[hybrid DFT (HSE06)] triclinic TiCsSeS2 (100) surface (P-1, no. 2), slab thickness = 5.4 Å: CBM depth below vacuum = 3.20 eV
[r²SCAN+D3(BJ)-ATM] trigonal CuMgAs (11-20) surface (P3m1, no. 156), slab thickness = 6.2 Å: CBM depth below vacuum = 4.11 eV
[hybrid DFT (HSE06)] α-Sn (311) surface (Fd-3m, no. 227), d_slab = 5.9 Å, hydrogen termination: CBM depth below vacuum = 3.40 eV
[DFT (LDA)] tetragonal GeTe2 (110) surface (I-42d, no. 122), slab thickness = 10.3 Å: CBM depth below vacuum = 4.93 eV
[rev-vdW-DF2] cubic Tl2PdCl6 (110) surface (Fm-3m, no. 225), slab thickness = 13.7 Å: CBM depth below vacuum = 6.06 eV
[DFT (r2SCAN)] orthorhombic PdK2S2 (010) surface (Cmc21, no. 36), slab thickness = 11.5 Å: CBM depth below vacuum = 2.76 eV
[HSE03] orthorhombic PdCs2S2 (110) surface (Cmc21, no. 36), slab thickness = 10.6 Å: CBM depth below vacuum = 1.15 eV
[HISS] orthorhombic WYN3 (010) surface (Pmc21, no. 26), slab thickness = 17.7 Å: CBM depth below vacuum = 3.14 eV
[hybrid DFT (HSE06)] cubic HgF2 (110) surface, slab thickness = 3.9 Å: CBM depth below vacuum = 5.45 eV
[hybrid DFT (HSE06)] Hf2Ti2SnS10, sheet: CBM depth below vacuum = 5.43 eV
[v2-sregTM] monoclinic HgCsBrI2 (010) surface (P21/m, no. 11), slab thickness = 10.1 Å: CBM depth below vacuum = 3.72 eV
[DFT (r2SCAN)] orthorhombic Mg2SiO4 (010) surface (Fddd, no. 70), slab thickness = 9.3 Å: CBM depth below vacuum = 3.19 eV